Relaxed structures from a DFT study of interstitial H at the Al core of the 90° Shockley partial in AlAs (F-43m)

They can include metastable forms and reference structures, such as a clean host or a free molecule. Learned potentials proposed many of the starting structures, and made any amorphous part.

The defect in the dipole's cell (Al288As288H, charge +1), relaxed in r2SCAN:
577
Lattice="19.6482 -19.728 0.0167 22.0094 19.728 -0.0284 0 0 16.0645" pbc="T T T"
Al 22.727 -16.021 0.014
As 15.68 -13.556 0.013
As 22.631 -13.561 0.009
Al 18.007 -12.733 0.012
As 10.99 -10.265 0.026
As 17.978 -10.269 0.009
Al 20.302 -9.45 0.006
Al 13.325 -9.427 0.005
As 20.342 -6.987 0.005
As 27.229 -7.004 0.002
Al 15.719 -6.151 0.002
Al 22.661 -6.161 0.002
Al 29.537 -6.218 0.022
Al 8.608 -6.132 0.019
As 29.604 -3.75 0.018
As 36.275 -3.798 -0.006
As 8.513 -3.673 0.019
As 15.853 -3.69 -0.002
As 22.795 -3.697 -0.002
Al 3.809 -2.863 0.012
Al 18.218 -2.869 -0.001
Al 1.094 0.418 0.016
Al 7.884 0.424 0.032
As 35.473 2.833 0.012
As 21.205 2.878 -0.008
Al 23.534 3.717 -0.008
Al 37.798 3.71 -0.012
As 30.654 6.118 0.041
As 16.767 6.217 0.001
As 23.641 6.174 -0.001
Al 19.065 7.013 -0.003
Al 25.97 6.99 0.006
Al 32.991 6.973 0.007
As 12.156 9.427 -0.013
As 19.072 9.461 0.005
As 26.002 9.454 0.002
Al 14.459 10.219 0.026
Al 21.372 10.287 -0.003
Al 28.328 10.279 0.014
As 21.324 12.746 -0.007
As 28.297 12.745 -0.003
Al 16.719 13.483 -0.002
Al 23.631 13.569 -0.01
As 23.509 16.028 -0.021
Al 18.881 16.829 -0.021
As 3.434 -0.416 0.074
Al 14.108 0.642 0.146
Al 30.638 3.636 0.101
As 14.429 12.664 0.074
Al 31.92 -3.021 0.231
As 32.475 -0.612 0.745
Al 11.679 0.842 0.832
As 34.775 -0.618 1.752
As 12.247 -3.568 1.876
As 28.852 -0.475 1.942
Al 24.38 0.429 1.933
As 10.983 2.94 1.912
As 16.975 -16.842 2.015
Al 19.289 -16.013 2.02
As 19.173 -13.556 2.018
As 26.064 -13.523 1.993
Al 14.479 -12.761 2.022
Al 21.484 -12.736 2.015
As 14.477 -10.278 2.017
As 21.451 -10.277 2.012
As 28.337 -10.278 1.998
Al 30.652 -9.525 2.009
Al 9.829 -9.404 2.038
Al 16.814 -9.449 2.019
Al 23.758 -9.449 2.012
As 30.642 -7.091 2.015
As 16.858 -6.978 2.022
As 23.789 -6.992 2.008
As 9.838 -6.909 2.028
Al 19.197 -6.162 2.014
Al 26.098 -6.187 2.006
Al 12.187 -6.068 1.961
As 5.027 -3.672 2.03
As 19.335 -3.698 2.017
As 26.197 -3.724 2
Al 35.148 -3.05 2.019
Al 21.676 -2.86 2.002
Al 28.503 -2.934 2.017
Al 14.698 -2.827 1.986
As 15.243 -0.415 2.037
As 22.029 -0.41 1.984
Al 17.542 0.419 2.021
Al 39.316 0.433 1.971
As 4.224 2.87 2.001
As 17.776 2.877 2.004
As 24.701 2.878 1.991
Al 34.198 3.588 2.023
Al 20.084 3.709 2.006
Al 27.066 3.683 2.002
Al 6.482 3.76 1.966
Al 13.257 3.815 1.957
As 34.15 6.084 2.005
As 13.301 6.242 1.999
As 20.184 6.167 2.007
As 27.145 6.151 2.01
Al 8.711 7.011 1.959
Al 15.614 6.995 2.011
Al 22.493 7.002 2.008
As 15.614 9.435 2.031
As 29.515 9.448 2.024
As 22.524 9.463 2.007
Al 17.911 10.256 2.014
Al 24.841 10.29 2.009
As 17.867 12.708 2.016
As 24.809 12.755 2.002
Al 20.157 13.548 2.003
Al 27.129 13.591 2.007
As 20.035 16.007 1.989
Al 22.322 16.85 1.985
As 21.984 19.304 1.987
Al 32.932 -6.31 2.123
Al 7.35 -2.799 2.057
Al 4.635 0.424 2.059
Al 29.489 6.962 2.052
As 7.024 -0.348 2.179
As 31.767 2.783 2.156
As 32.889 -3.873 2.267
Al 31.081 0.413 2.479
H 11.26 -0.071 2.647
As 38.111 -0.424 3.92
Al 27.706 0.417 3.898
Al 35.734 0.418 3.888
As 20.441 -16.851 4.026
Al 22.741 -16.023 4.03
As 15.677 -13.565 4.025
As 22.628 -13.567 4.023
Al 18.005 -12.739 4.024
Al 24.925 -12.741 4.017
As 10.992 -10.276 4.039
As 17.98 -10.277 4.022
As 24.884 -10.291 4.016
Al 20.303 -9.456 4.019
Al 27.187 -9.497 4.009
Al 13.317 -9.406 4.018
As 27.185 -7.057 4.015
As 20.345 -6.995 4.017
As 13.337 -6.912 3.999
Al 29.5 -6.342 4.023
Al 22.661 -6.163 4.014
Al 15.699 -6.127 4.026
Al 8.674 -6.033 4.043
As 29.491 -3.922 4.008
As 36.281 -3.774 4.049
As 15.805 -3.655 4.032
As 22.79 -3.704 4.009
Al 3.788 -2.873 4.029
Al 11.165 -2.892 3.983
Al 18.193 -2.854 4.02
Al 25.107 -2.88 4.004
As 11.882 -0.508 3.994
As 3.439 -0.422 4.02
As 25.406 -0.424 3.974
Al 1.118 0.423 4
Al 20.922 0.424 4.018
Al 14.174 0.456 4.031
As 28.217 2.84 4.033
As 14.331 2.905 3.966
As 21.216 2.876 4.01
As 35.451 2.86 4.01
As 7.56 3.004 3.998
Al 16.645 3.704 4.006
Al 23.545 3.712 4.002
Al 37.794 3.701 3.989
Al 9.853 3.772 3.97
As 9.864 6.216 3.953
As 16.728 6.157 4.019
As 23.652 6.175 4.01
Al 12.158 7.015 4.007
Al 19.034 6.978 4.014
Al 25.981 7 4.015
Al 32.992 6.96 4.021
As 19.056 9.433 4.018
As 12.149 9.45 4.016
As 26.022 9.472 4.014
Al 14.464 10.207 4.046
Al 21.358 10.271 4.015
Al 28.352 10.313 4.025
As 21.314 12.73 4.01
As 28.352 12.8 4.012
Al 16.72 13.497 4.033
Al 23.62 13.558 4.008
As 23.495 16.016 3.995
Al 18.877 16.85 3.987
As 8.687 -3.514 4.051
As 18.572 -0.409 4.066
As 30.65 6.11 4.084
As 14.446 12.642 4.091
Al 30.624 3.628 4.151
Al 31.701 -3.046 4.269
Al 8.042 0.608 4.27
As 31.189 -0.627 4.803
Al 10.315 0.622 5.496
As 28.878 -0.621 5.779
As 34.804 -0.482 5.928
Al 39.295 0.421 5.937
As 16.956 -16.852 6.026
Al 19.277 -16.024 6.032
As 19.164 -13.565 6.034
As 26.064 -13.527 6.036
Al 14.514 -12.723 6.033
Al 21.478 -12.744 6.032
As 14.492 -10.252 6.022
As 21.443 -10.285 6.03
As 28.34 -10.283 6.015
Al 23.749 -9.459 6.022
Al 30.647 -9.505 6.042
Al 9.828 -9.412 6.048
Al 16.827 -9.44 6.028
As 16.869 -6.976 6.021
As 23.774 -7.005 6.024
As 9.838 -6.919 6.047
Al 19.206 -6.162 6.023
Al 26.084 -6.218 6.024
Al 12.192 -6.096 6.042
As 26.159 -3.765 6.021
As 4.999 -3.705 6.03
As 19.343 -3.702 6.017
Al 28.467 -3.041 6.005
Al 21.682 -2.865 6.018
Al 35.123 -2.947 6.038
Al 7.307 -2.815 6.049
As 22.039 -0.418 6.019
Al 24.358 0.44 6
As 4.216 2.875 6.027
As 10.985 2.947 5.954
As 17.752 2.868 6.018
As 24.685 2.888 6.018
Al 13.273 3.741 5.998
Al 20.07 3.697 6.014
Al 27.037 3.705 6.018
Al 6.486 3.755 6.036
As 13.292 6.187 6.003
As 20.176 6.158 6.021
As 27.135 6.168 6.029
As 34.197 6.162 6.028
Al 8.717 7 5.977
Al 15.598 6.976 6.031
Al 22.489 6.99 6.018
As 22.519 9.452 6.021
As 29.51 9.461 6.039
Al 17.91 10.239 6.028
Al 24.836 10.276 6.021
As 17.875 12.688 6.029
As 24.797 12.738 6.015
Al 20.157 13.553 6.016
Al 27.116 13.567 6.016
As 20.034 16.016 5.998
Al 22.323 16.857 6.001
As 21.998 19.315 5.974
As 30.64 -7.067 6.052
Al 32.941 -6.302 6.11
As 12.259 -3.609 6.066
Al 14.675 -2.804 6.064
As 6.748 -0.411 6.104
Al 4.47 0.415 6.064
Al 17.394 0.422 6.069
Al 34.275 3.698 6.053
Al 29.476 6.982 6.068
As 15.61 9.421 6.052
As 32.907 -3.861 6.197
As 15.001 -0.351 6.178
As 31.944 2.834 6.175
Al 32.593 0.455 6.49
As 10.19 -0.422 7.745
As 25.564 -0.419 7.948
Al 27.946 0.421 7.913
Al 35.959 0.398 7.888
As 20.43 -16.853 8.042
Al 22.729 -16.022 8.046
As 15.679 -13.557 8.045
As 22.632 -13.561 8.04
Al 18.006 -12.733 8.044
Al 24.921 -12.7 8.03
As 17.978 -10.269 8.04
As 24.897 -10.252 8.031
Al 20.302 -9.45 8.038
Al 27.209 -9.462 8.024
Al 13.327 -9.439 8.04
As 13.373 -6.967 8.024
As 20.341 -6.987 8.036
As 27.229 -7.006 8.033
Al 15.721 -6.153 8.033
Al 22.661 -6.161 8.033
As 29.604 -3.751 8.05
As 36.275 -3.798 8.026
As 15.856 -3.693 8.03
As 22.795 -3.697 8.029
Al 3.805 -2.865 8.048
Al 18.219 -2.87 8.031
Al 25.118 -2.865 8.022
Al 10.828 -2.805 7.962
As 18.591 -0.428 8.02
As 38.26 -0.435 7.976
Al 1.091 0.418 8.045
Al 20.91 0.426 8.009
As 35.473 2.832 8.043
As 7.628 2.88 8.017
As 21.204 2.877 8.024
As 28.247 2.86 8.004
As 14.414 3.016 8.019
Al 23.533 3.716 8.024
Al 37.798 3.709 8.02
Al 9.879 3.777 7.968
Al 16.698 3.763 8.03
As 9.854 6.215 7.986
As 16.759 6.202 8.037
As 23.64 6.173 8.031
Al 12.161 6.988 8.013
Al 19.056 7.005 8.032
Al 25.969 6.989 8.038
Al 32.99 6.971 8.04
As 12.155 9.425 8.021
As 19.068 9.455 8.038
As 26 9.452 8.035
Al 21.369 10.284 8.03
Al 28.326 10.276 8.048
As 21.321 12.743 8.026
As 28.295 12.741 8.032
Al 16.719 13.482 8.03
Al 23.628 13.567 8.024
As 23.506 16.026 8.011
Al 18.881 16.829 8.011
As 10.99 -10.269 8.06
Al 29.537 -6.219 8.054
Al 8.605 -6.135 8.058
As 8.509 -3.678 8.061
As 3.428 -0.418 8.101
Al 7.899 0.404 8.09
Al 30.638 3.635 8.133
As 30.654 6.116 8.074
Al 14.457 10.218 8.06
As 14.429 12.663 8.106
Al 31.919 -3.021 8.263
Al 13.976 0.621 8.274
As 32.475 -0.612 8.777
Al 11.658 0.611 9.4
As 34.776 -0.617 9.784
As 12.261 -3.583 9.903
As 16.974 -16.842 10.047
As 19.173 -13.556 10.049
As 26.063 -13.522 10.023
Al 21.484 -12.735 10.046
As 21.451 -10.276 10.043
As 28.337 -10.278 10.031
Al 30.651 -9.523 10.041
Al 23.758 -9.449 10.042
As 30.642 -7.09 10.047
As 23.789 -6.991 10.04
Al 19.198 -6.163 10.046
Al 26.098 -6.187 10.037
Al 12.192 -6.069 9.994
As 19.337 -3.699 10.048
As 26.197 -3.724 10.031
Al 21.677 -2.86 10.034
Al 28.502 -2.934 10.048
Al 14.705 -2.817 10.017
As 28.851 -0.475 9.974
As 22.036 -0.411 10.01
Al 24.384 0.429 9.962
Al 39.314 0.433 10.002
As 4.222 2.872 10.034
As 10.975 2.934 9.962
As 17.778 2.872 10.035
As 24.703 2.879 10.021
Al 20.081 3.708 10.037
Al 27.067 3.683 10.034
Al 6.482 3.761 9.997
Al 13.239 3.803 10.002
As 34.15 6.083 10.039
As 13.3 6.235 10.036
As 20.184 6.166 10.039
As 27.145 6.152 10.042
Al 8.712 7.011 9.993
Al 15.609 6.991 10.045
Al 22.492 7.001 10.04
As 22.523 9.462 10.04
Al 17.909 10.254 10.047
Al 24.84 10.289 10.042
As 17.866 12.707 10.049
As 24.807 12.753 10.035
Al 20.155 13.547 10.035
Al 27.127 13.591 10.041
As 20.033 16.006 10.021
Al 22.319 16.849 10.018
As 21.982 19.304 10.017
Al 19.288 -16.013 10.051
Al 14.48 -12.764 10.056
As 14.478 -10.283 10.053
Al 16.815 -9.451 10.051
Al 9.829 -9.402 10.072
As 16.86 -6.98 10.053
As 9.841 -6.908 10.062
As 5.023 -3.673 10.063
Al 35.148 -3.049 10.051
Al 7.345 -2.797 10.101
As 15.28 -0.421 10.075
Al 4.616 0.425 10.09
Al 17.556 0.413 10.056
Al 34.198 3.587 10.055
Al 29.489 6.963 10.085
As 15.614 9.433 10.063
As 29.516 9.449 10.057
Al 32.932 -6.309 10.156
As 6.989 -0.351 10.216
As 31.767 2.783 10.188
As 32.889 -3.873 10.299
Al 31.08 0.413 10.511
As 11.814 -0.394 11.704
Al 27.705 0.417 11.93
Al 35.735 0.418 11.921
Al 24.923 -12.739 12.046
As 24.883 -10.289 12.048
Al 27.186 -9.493 12.04
As 27.184 -7.054 12.046
As 13.34 -6.913 12.032
Al 22.661 -6.163 12.046
As 29.491 -3.92 12.04
As 22.789 -3.703 12.041
Al 25.107 -2.879 12.036
Al 11.199 -2.763 11.967
As 25.405 -0.423 12.007
As 38.112 -0.424 11.953
Al 1.109 0.424 12.033
Al 14.107 0.402 12.045
Al 20.941 0.424 12.049
As 14.335 2.87 11.991
As 21.223 2.877 12.038
As 35.451 2.86 12.043
As 7.562 3.024 12.032
Al 16.635 3.694 12.033
Al 23.55 3.714 12.033
Al 37.794 3.701 12.022
Al 9.866 3.784 11.988
As 16.728 6.15 12.049
As 9.861 6.228 11.995
As 23.656 6.177 12.042
Al 12.156 7.021 12.036
Al 19.032 6.975 12.045
Al 25.984 7.004 12.047
As 19.056 9.431 12.05
As 12.15 9.455 12.048
As 26.026 9.476 12.046
Al 21.357 10.27 12.047
As 21.314 12.729 12.043
As 28.36 12.809 12.043
Al 23.619 13.557 12.04
As 23.492 16.015 12.028
Al 18.877 16.851 12.019
As 20.438 -16.85 12.058
Al 22.737 -16.02 12.06
As 15.678 -13.566 12.059
As 22.627 -13.565 12.055
Al 18.005 -12.739 12.056
As 10.993 -10.275 12.071
As 17.981 -10.276 12.055
Al 20.303 -9.456 12.052
Al 13.318 -9.405 12.051
As 20.345 -6.994 12.05
Al 29.499 -6.34 12.055
Al 15.701 -6.128 12.057
Al 8.682 -6.008 12.071
As 36.281 -3.773 12.081
As 15.81 -3.66 12.062
As 8.713 -3.487 12.076
Al 3.784 -2.874 12.06
Al 18.196 -2.854 12.051
As 3.425 -0.423 12.052
As 18.604 -0.414 12.091
As 28.217 2.84 12.065
As 30.65 6.111 12.116
Al 32.992 6.961 12.054
Al 14.465 10.209 12.078
Al 28.356 10.321 12.056
As 14.447 12.643 12.123
Al 16.72 13.498 12.065
Al 30.624 3.629 12.184
Al 31.701 -3.046 12.301
Al 8.009 0.622 12.286
As 31.188 -0.626 12.836
Al 10.342 0.604 13.351
As 28.878 -0.62 13.812
As 28.338 -10.273 14.049
Al 28.466 -3.041 14.037
As 34.805 -0.482 13.96
Al 24.362 0.441 14.035
Al 39.295 0.421 13.972
As 10.989 2.923 13.982
As 17.764 2.871 14.042
Al 13.276 3.738 14
Al 20.079 3.7 14.041
As 13.294 6.185 14.029
Al 8.711 7.012 14.007
Al 22.493 6.993 14.049
As 24.8 12.74 14.046
Al 20.157 13.553 14.048
Al 27.118 13.571 14.044
As 20.034 16.016 14.031
Al 22.322 16.857 14.034
As 21.997 19.316 14.01
As 16.955 -16.852 14.06
Al 19.276 -16.024 14.065
As 19.164 -13.564 14.067
As 26.06 -13.519 14.07
Al 14.514 -12.721 14.067
Al 21.477 -12.744 14.065
As 21.443 -10.284 14.063
As 14.492 -10.25 14.057
Al 23.749 -9.459 14.055
Al 30.647 -9.502 14.073
Al 9.83 -9.404 14.077
Al 16.827 -9.439 14.062
As 30.64 -7.064 14.084
As 16.869 -6.976 14.055
As 23.774 -7.005 14.057
As 9.842 -6.909 14.074
Al 32.941 -6.3 14.142
Al 19.206 -6.161 14.057
Al 26.084 -6.216 14.057
Al 12.191 -6.067 14.058
As 26.158 -3.764 14.054
As 5.003 -3.7 14.059
As 19.343 -3.702 14.051
As 12.258 -3.574 14.059
Al 21.682 -2.864 14.052
Al 35.123 -2.946 14.071
Al 7.313 -2.807 14.062
Al 14.677 -2.808 14.088
As 6.732 -0.406 14.126
As 22.043 -0.417 14.057
Al 4.458 0.417 14.093
Al 17.429 0.423 14.081
As 4.211 2.878 14.059
As 24.686 2.889 14.05
Al 27.038 3.707 14.051
Al 34.276 3.698 14.086
Al 6.478 3.764 14.062
As 20.181 6.161 14.051
As 27.136 6.17 14.061
As 34.198 6.163 14.061
Al 15.6 6.977 14.056
Al 29.478 6.986 14.099
As 15.61 9.422 14.082
As 22.522 9.454 14.053
As 29.512 9.465 14.071
Al 17.91 10.239 14.058
Al 24.838 10.279 14.053
As 17.876 12.689 14.06
As 32.907 -3.86 14.23
As 15.056 -0.365 14.158
As 31.945 2.835 14.207
Al 32.593 0.455 14.522
As 10.136 -0.46 15.627
Al 27.946 0.421 15.947
Al 35.959 0.398 15.921
As 13.366 -6.95 16.049
Al 10.839 -2.815 15.969
As 25.564 -0.418 15.984
As 38.26 -0.435 16.01
Al 20.91 0.427 16.046
As 7.625 2.893 16.044
As 28.247 2.861 16.037
As 14.44 3.051 16.034
Al 9.873 3.793 15.976
As 9.855 6.226 16.012
Al 12.164 6.991 16.036
As 20.43 -16.853 16.075
Al 24.918 -12.699 16.065
As 24.896 -10.25 16.065
Al 27.207 -9.458 16.058
Al 25.118 -2.865 16.055
As 18.588 -0.425 16.057
Al 16.728 3.782 16.054
